First-principles data

LuO$_2$SY (P3m1, #156), temperature: 300
functional: Boltzmann equation in PET-MAD, on a structure that the potential relaxed and DFT didn't
directionally averaged lattice contribution to the thermal conductivity at 300 K (MLFF + BTE): 12.24 W/mK
phonon thermal conductivity in the direction of highest conductivity at 300 K from Boltzmann transport calculations with an ML potential: 13.79 W/mK
phonon thermal conductivity κ$_{ph}$ in the direction where it is lowest, from the Boltzmann equation with an ML potential at 300 K: 9.15 W/mK
κ$_L$ anisotropy (max/min) at 300 K from the phonon BTE with an ML potential: 1.51
isotropic average of κ$_l$ at 300 K in the absence of isotopic disorder (MLFF-based Boltzmann transport calculation): 12.27 W/mK
mean ratio of phonon linewidth to phonon frequency at 300 K from the Boltzmann equation with MLIP force constants: 1.16 %

Ba5Pa3O12 (P21/c), temperature: 300, grain: 20
functional: Boltzmann equation in PET-OMat, on a structure that the potential relaxed and DFT didn't
remark: without scattering by electrons or spins; metallic, and in good metals electrons carry most of the heat; the lattice part leaves out scattering by electrons, so may be too high
directionally averaged lattice contribution to the thermal conductivity at 300 K (MLFF + BTE): 1.00 W/mK
phonon thermal conductivity in the direction of highest conductivity at 300 K from Boltzmann transport calculations with an ML potential: 1.05 W/mK
phonon thermal conductivity κ$_{ph}$ in the direction where it is lowest, from the Boltzmann equation with an ML potential at 300 K: 0.92 W/mK
κ$_L$ anisotropy (max/min) at 300 K from the phonon BTE with an ML potential: 1.14
isotropic average of κ$_l$ at 300 K in the absence of isotopic disorder (MLFF-based Boltzmann transport calculation): 1.00 W/mK
MLIP lattice thermal conductivity in the a direction at 300 K from the phonon BTE: 1.02 W/mK

ZnGa2O4 (Fd-3m), temperature: 300
functional: Boltzmann equation in PET-MAD, on a structure that the potential relaxed and DFT didn't
directionally averaged lattice contribution to the thermal conductivity at 300 K (MLFF + BTE): 21.10 W/mK
phonon thermal conductivity in the direction of highest conductivity at 300 K from Boltzmann transport calculations with an ML potential: 21.10 W/mK
phonon thermal conductivity κ$_{ph}$ in the direction where it is lowest, from the Boltzmann equation with an ML potential at 300 K: 21.10 W/mK
κ$_L$ anisotropy (max/min) at 300 K from the phonon BTE with an ML potential: 1.00
isotropic average of κ$_l$ at 300 K in the absence of isotopic disorder (MLFF-based Boltzmann transport calculation): 21.46 W/mK
mean ratio of phonon linewidth to phonon frequency at 300 K from the Boltzmann equation with MLIP force constants: 1.61 %
measured: thermal conductivity 22.13 W/(m K) (spinel, single crystal, 298 K)

B$_6$O$_{18}$SnSr$_7$ (R$\bar{3}$, #148), temperature: 300
functional: Boltzmann equation in PET-MAD, on a structure that the potential relaxed and DFT didn't
directionally averaged lattice contribution to the thermal conductivity at 300 K (MLFF + BTE): 1.23 W/mK
phonon thermal conductivity in the direction of highest conductivity at 300 K from Boltzmann transport calculations with an ML potential: 1.36 W/mK
phonon thermal conductivity κ$_{ph}$ in the direction where it is lowest, from the Boltzmann equation with an ML potential at 300 K: 1.16 W/mK
κ$_L$ anisotropy (max/min) at 300 K from the phonon BTE with an ML potential: 1.17
isotropic average of κ$_l$ at 300 K in the absence of isotopic disorder (MLFF-based Boltzmann transport calculation): 1.23 W/mK
mean ratio of phonon linewidth to phonon frequency at 300 K from the Boltzmann equation with MLIP force constants: 4.08 %